When CoCuPd8 (Cmmm, orthorhombic) is calculated with DFT (r2SCAN), the total magnetic moment per atom is 0.46 Bohr magnetons per atom.
We ran r²SCAN+rVV10 on Al3RhGa2 (Immm, orthorhombic) and found that its density of states N(E) averaged over approximately E_F ± 0.2 eV is 0.223 states/eV per atom.
When Mg3NBi (Pm-3m, cubic) is calculated with DFT (r2SCAN), the V/N is 17.0 Å^3/atom.
When HfZrLiAg (P4mm, tetragonal) is calculated with r²SCAN+SOC, the V/N is 19.8 Å^3/atom.